hydroxylated monoclinic HfO2(-111), with 2.3 terminal OH, 2.3 bridging OH and 2.3 H2O per nm², C atom (in C5H7O2; bonded to 3 H and C; C-C 1.50 Å) of reacted acetylacetone (enol) (split into C5H7O2 (on Hf) and H (on O)), coverage 0.76 per nm² | HSE06 ΔSCF on r²SCAN+rVV10 geometries (remark: its lab check passed, but had no case like this; other products may be lower) | BE(C 1s) relative to E_vac of the surface prior to adsorption (single-line experimental calibration) 290.41 eV
am-Al2O3 with a surface F concentration of 7.2 at./nm², C atom (bonded to 2 F and C; C-F 1.30 Å, C-C 1.34 Å) of intact adsorbed hexafluorobutadiene, surface concentration Γ = 0.90 nm⁻² | PBEsol ΔSCF on r²SCAN+rVV10 geometries (remark: its lab check passed, but had no case like this; one small patch, and a learned potential made the glass; the surface is metastable, as it has a lower form) | BE(C 1s) relative to E_vac of the surface prior to adsorption (single-line experimental calibration) 296.23 eV
Si(100)-(2×1) slab with one OH at the same end of every dimer in a row and one H at the opposite end, C atom (in C4H12O4Ti; bonded to 3 H and O; C-O 1.40 Å; one of 3 alike) of reacted Ti(OMe)4 (turned into C4H13O5Ti (with OH from the slab, on Si)), surface concentration Γ = 0.85 nm⁻² | PBEsol ΔSCF on r²SCAN+rVV10 geometries (remark: its lab check passed, but had no case like this; the surface is metastable, as it has a lower form; other products may be lower) | BE(C 1s) relative to E_vac of the surface prior to adsorption (single-line experimental calibration) 291.27 eV
(100)-oriented Si0.5Ge0.5 in the 2×1 dimer reconstruction with one chemisorbed H at every dimer atom, C atom (in C4H12NSi; bonded to 2 H, N and C; one of 2 alike) of the adsorbed product of the step Si-H* + SiH2(NEt2)2 → Si-SiH2(NEt2)* + HNEt2, surface concentration Γ = 0.82 nm⁻² | r²SCAN ΔSCF on r²SCAN+rVV10 geometries (remark: its lab check passed, but had no case like this; one random arrangement of the alloy; the product may have lower forms) | BE(C 1s) relative to E_vac of the surface prior to adsorption (single-line experimental calibration) 290.50 eV
pristine cobalt (0001) substrate, C atom (in C6H14N; bonded to H, N and 2 C; one of 2 alike) of the adsorbed product of the step SiH3(NiPr2) → SiH3* + NiPr2*, surface concentration Γ = 1.19 nm⁻² | RPBE ΔSCF on r²SCAN+rVV10 geometries (remark: its lab check passed, but had no case like this; the product may have lower forms) | C 1s core-level binding energy (CLBE, Fermi-level reference, aligned to one measured peak) 285.20 eV
dried amorphous SiO2 substrate with exposed, strained silicon sites and 1.4 × 10¹⁴ free OH groups per cm², C atom (bonded to H and 2 C; one of 5 alike) of intact adsorbed SiPh(OMe)3, surface concentration Γ = 0.69 nm⁻² | HSE06 ΔSCF on r²SCAN+rVV10 geometries (remark: its lab check passed, but had no case like this; one small patch, and a learned potential made the glass; the surface is metastable, as it has a lower form; at best metastable, as a reacted form is lower) | BE(C 1s) relative to E_vac of the surface prior to adsorption (single-line experimental calibration) 290.95 eV
bare GaAs(110), C atom (bonded to H, 2 C and Mg; one of 7 alike) of intact adsorbed MgCp2, coverage 0.74 per nm² | PBEsol ΔSCF on r²SCAN+rVV10 geometries (remark: its lab check passed, but had no case like this; partly dissociated, with a bond stretched by over 18%) | BE(C 1s) relative to E_vac of the surface prior to adsorption (single-line experimental calibration) 289.02 eV
pristine TiN (100) facet, C atom (in C9H21O3Ti; bonded to 3 H and C; one of 6 alike) of the adsorbed product of the step Ti(OiPr)4 → Ti(OiPr)3* + OiPr*, surface concentration Γ = 0.86 nm⁻² | RPBE ΔSCF on r²SCAN+rVV10 geometries (remark: its lab check passed, but had no case like this; not fully relaxed in its magnetic state; the product may have lower forms; the hole is probably overscreened in this small cell) | C 1s core-level binding energy (CLBE, Fermi-level reference, aligned to one measured peak) 286.11 eV
surface-hydroxylated anatase TiO2(001) (4.7 OH_t/nm²), C atom (bonded to 3 H and O; one of 4 alike) of intact adsorbed Hf(OMe)4, surface concentration Γ = 0.78 nm⁻² | r²SCAN ΔSCF on r²SCAN+rVV10 geometries (remark: its lab check passed, but had no case like this; the real surface's full reconstruction is left out) | BE(C 1s) relative to E_vac of the surface prior to adsorption (single-line experimental calibration) 291.79 eV
hydroxylated (-111) surface of monoclinic ZrO2 with 4.5 bridging OH groups per nm², C atom (in C6H17HfN2O; bonded to 3 H and N; one of 2 alike) of the adsorbed product of the step O-Hf(NEtMe)3* + H2O → O-Hf(NEtMe)2(OH)* + HNEtMe (earlier: Hf(NEtMe)4 binds at O-H and loses NEtMe as HNEtMe), surface concentration Γ = 0.75 nm⁻² | PBEsol ΔSCF on r²SCAN+rVV10 geometries (remark: its lab check passed, but had no case like this; the product may have lower forms) | BE(C 1s) relative to E_vac of the surface prior to adsorption (single-line experimental calibration) 290.38 eV
bare (010) face of beta-Ga2O3, C atom (bonded to 3 H and C; C-C 1.52 Å) of intact adsorbed acetylacetone (enol), surface concentration Γ = 0.73 nm⁻² | HSE06 ΔSCF on r²SCAN+rVV10 geometries (remark: its lab check passed, but had no case like this; the surface is metastable, as it has a lower form; at best metastable, as a reacted form is lower; a bond of the surface opens) | BE(C 1s) relative to E_vac of the surface prior to adsorption (single-line experimental calibration) 289.96 eV
O(2×1)/W(110) with threefold-hollow adsorption at θ_O = 0.5, C atom (in CH2O; bonded to H and O, and to W of the surface) of reacted HCOOH (split into CH2O (on W) and O (on W)), surface concentration Γ = 0.88 nm⁻² | RPBE ΔSCF on r²SCAN+rVV10 geometries (remark: its lab check passed, but had no case like this; other products may be lower) | C 1s core-level binding energy (CLBE, Fermi-level reference, aligned to one measured peak) 284.31 eV
bare β-Si3N4(10-10), C atom (in C5H7O2; bonded to O and 2 C; one of 2 alike) of reacted acetylacetone (enol) (split into C5H7O2 (on Si) and H (on N)), coverage 0.76 per nm² | HSE06 ΔSCF on r²SCAN+rVV10 geometries (remark: its lab check passed, but had no case like this; other products may be lower; less sure, as electrons probably drifted into a level that the hole pulls down) | BE(C 1s) relative to E_vac of the surface prior to adsorption (single-line experimental calibration) 293.03 eV
pristine copper (111) substrate, C atom (in CH3Cd; bonded to 3 H and Cd) of reacted CdMe2 (split into CH3Cd (on Cu) and CH3 (on Cu)), surface concentration Γ = 1.14 nm⁻² | r²SCAN ΔSCF on r²SCAN+rVV10 geometries (remark: its lab check passed, but had no case like this; other products may be lower; the hole is probably overscreened in this small cell; a charge-transfer final state, so the main line may lie higher) | C 1s core-level binding energy (CLBE, Fermi-level reference, aligned to one measured peak) 283.09 eV
clean wurtzite ZnO(10-10), C atom (in CH3; bonded to 3 H, and to Zn of the surface) of the adsorbed product of the step AlMe3 → AlMe2* + Me*, surface concentration Γ = 0.75 nm⁻² | HSE06 ΔSCF on r²SCAN+rVV10 geometries (remark: its lab check passed, but had no case like this; the product may have lower forms) | BE(C 1s) relative to E_vac of the surface prior to adsorption (single-line experimental calibration) 287.82 eV
bare Ru(0001), C atom (bonded to 3 H and Zn; one of 2 alike) of intact adsorbed ZnMe2, coverage 0.99 per nm² | r²SCAN ΔSCF on r²SCAN+rVV10 geometries (remark: its lab check passed, but had no case like this; at best metastable, as a reacted form is lower) | C 1s core-level binding energy (CLBE, Fermi-level reference, aligned to one measured peak) 283.23 eV